Q: What does r²SCAN give for SrGaO(BO3) (Pccn)?
A: The electron mass (along c) is 0.48 m_e, the electron mass (along a) is 0.54 m_e and the electron mass (along b) is 0.55 m_e.

Task: estimate the r2SCAN+U result for La9Ni5O19 (Fmm2).
Answer: electron mass (along a) 0.39 m_e

Q: What does r2SCAN+rVV10 give for F5Ir (C2/c)?
A: The electron mass (along c) is 9.8 m_e.

Task: estimate the r2SCAN+rVV10 result for Ga2Te5 (C2/m).
Answer: electron mass (at 14° from a) 0.24 m_e, electron mass (along b) 0.36 m_e and electron mass (at 14° from the normal to the ab plane) 5.2 m_e

Task: estimate the r2SCAN+rVV10 result for Br2Cl6K3Nb (C2/m).
Answer: electron mass (along c) 1.4 m_e, electron mass (along b) 24 m_e and electron mass (along a) 30 m_e

Task: estimate the r2SCAN+rVV10 result for AgAsKRb (P21/m).
Answer: electron mass (along b) 0.21 m_e, electron mass (at 16° from [10−1]) 0.65 m_e and electron mass (at 12° from [101]) 1.1 m_e

Task: estimate the r²SCAN result for B2Cd3O6 (P-1).
Answer: electron mass (at 14° from [10−1]) 0.37 m_e, electron mass (at 16° from [1−11]) 0.39 m_e and electron mass (at 15° from b) 0.44 m_e

Q: What does r2SCAN+rVV10 give for C20H28N6O6S2 (P-1)?
A: The electron mass (at 5° from b) is 11 m_e, the electron mass (at 6° from c) is 12 m_e and the electron mass (at 8° from the normal to the bc plane) is 40 m_e.

Q: What does r²SCAN give for chalcopyrite AgAlS2 (I-42d)?
A: The electron mass (in the ab plane) is 0.25 m_e and the electron mass (along c) is 0.25 m_e.

Q: What does r2SCAN+U give for CsLiMoF6 (C2)?
A: The electron mass (along [101]) is 31 m_e.

Measurements on AgI (phase not stated) find an electron mass of 0.53 m_e (weighted average over directions).
Q: What does r2SCAN+rVV10 give for β-AgI (P63mc)?
A: The electron mass (in the ab plane) is 0.21 m_e and the electron mass (along c) is 0.20 m_e.

Task: estimate the r2SCAN+rVV10 result for C6H4AgN5 (P-1).
Answer: electron mass (at 14° from the normal to the ab plane) 3.5 m_e, electron mass (at 7° from b) 6.4 m_e and electron mass (at 22° from the normal to the bc plane) 18 m_e

Task: estimate the r²SCAN result for Sr2ZnMoO6 (P21/c).
Answer: electron mass (along b) 1.9 m_e, electron mass (at 4° from a) 2.1 m_e and electron mass (at 4° from the normal to the ab plane) 2.5 m_e

Q: What does r²SCAN give for CuLaO6OsSr (P1)?
A: The electron mass (at 6° from a) is 2.6 m_e, the electron mass (at 7° from b) is 8.2 m_e and the electron mass (at 4° from the normal to the ab plane) is 41 m_e.

Task: estimate the r²SCAN result for Cs2O7Pb2Si2 (P-3m1).
Answer: electron mass (in the ab plane) 0.46 m_e and electron mass (along c) 1.8 m_e

Task: estimate the r2SCAN+rVV10 result for Cu2I2P8Se3 (Pbcm).
Answer: electron mass (along c) 0.67 m_e, electron mass (along a) 0.69 m_e and electron mass (along b) 1.8 m_e

Q: What does r²SCAN give for Na2LuMoO4(PO4) (Ibca)?
A: The electron mass (along a) is 2.6 m_e, the electron mass (along c) is 4.0 m_e and the electron mass (along b) is 42 m_e.

Q: What does r2SCAN+rVV10 give for Sr(OH)2·H2O (Pmc21)?
A: The electron mass (along c) is 0.46 m_e, the electron mass (along b) is 0.53 m_e and the electron mass (along a) is 0.54 m_e.

Q: What does r2SCAN+rVV10 give for BaSe4Tm2 (Pnma)?
A: The electron mass (along b) is 0.25 m_e, the electron mass (along c) is 0.59 m_e and the electron mass (along a) is 1.0 m_e.

Task: estimate the r2SCAN+rVV10 result for Br7Ca2CsLi2 (I4/mmm).
Answer: electron mass (in the ab plane) 0.57 m_e and electron mass (along c) 1.0 m_e

Task: estimate the r2SCAN+rVV10 result for Ba2CuAsO (P21/m).
Answer: electron mass (along b) 0.35 m_e, electron mass (at 2° from [101]) 0.72 m_e and electron mass (at 12° from [10−1]) 1.7 m_e

Task: estimate the r2SCAN+rVV10 result for Cs6HF5 (C2/m).
Answer: electron mass (at 3° from a) 0.64 m_e and electron mass (across that direction) 0.65 m_e

Task: estimate the r²SCAN result for C2F6Na2O4Sb2 (C2/c).
Answer: electron mass (along c) 4.6 m_e and electron mass (along b) 7.0 m_e

Task: estimate the r²SCAN result for SrLa2O4 (Pnma).
Answer: electron mass (along c) 0.93 m_e, electron mass (along a) 1.4 m_e and electron mass (along b) 1.7 m_e

Task: estimate the r²SCAN result for Cs2F8Mg3 (C2/m).
Answer: electron mass (along b) 0.47 m_e, electron mass (at 2° from c) 0.50 m_e and electron mass (at 2° from the normal to the bc plane) 0.81 m_e

Q: What does r2SCAN+U+rVV10 give for MoOF (P3m1)?
A: The electron mass (in the ab plane) is 2.4 m_e and the electron mass (along c) is 44 m_e.

Task: estimate the r²SCAN result for AmGdO8V2 (I-4m2).
Answer: electron mass (along c) 24 m_e

Task: estimate the r2SCAN+rVV10 result for ordered K2.5Li0.5Bi (P63/mmc).
Answer: electron mass (in the ab plane) 0.15 m_e and electron mass (along c) 0.14 m_e

Q: What does r2SCAN+rVV10 give for Cs2TlSb (Imm2)?
A: The electron mass (along a) is 0.50 m_e, the electron mass (along c) is 1.2 m_e and the electron mass (along b) is 2.4 m_e.

Task: estimate the r2SCAN+U result for Cr3O4 (I41/amd).
Answer: electron mass (in the ab plane) 2.5 m_e and electron mass (along c) 0.73 m_e

Q: What does r²SCAN give for AsLaSe3 (Pnma)?
A: The electron mass (along b) is 0.18 m_e, the electron mass (along c) is 1.2 m_e and the electron mass (along a) is 2.1 m_e.

Task: estimate the r2SCAN+rVV10 result for Br6CdRbTl (P312).
Answer: electron mass (in the ab plane) 0.84 m_e and electron mass (along c) 0.80 m_e